NaScI4, two-dimensional structure by GGA-PBEsol -> electron affinity 4.6 eV